DFT results

When substitutional chromium on the aluminum site in wurtzite aluminium nitride (charge +1, spin 1, about C3v symmetry, nucleus: Al with 4 N at 1.87 to 1.94 Å, 3.07 Å from the atom with the most spin, mean of 3 alike) is calculated with PBEsol on HSE06 geometries (remark: the isotropic part lacks core polarization), the isotropic ²⁷Al hyperfine coupling a is 10.0 MHz and the axial ²⁷Al hyperfine coupling b (A∥ = a + 2b) is 1.11 MHz.
We ran r2SCAN on HSE06 geometries on the complex formed by substitutional lanthanum on the aluminum site and substitutional zirconium on the aluminum site in α-aluminum(III) oxide (space group R$\bar{3}$c) (charge -1, spin 1, about C1 symmetry, nucleus: Al with 6 O at 1.73 to 2.03 Å, 3.32 Å from the atom with the most spin) (remark: the isotropic part lacks core polarization) and found that its isotropic ²⁷Al hyperfine coupling a is 14.6 MHz and its axial ²⁷Al hyperfine coupling b (A∥ = a + 2b) is 0.79 MHz.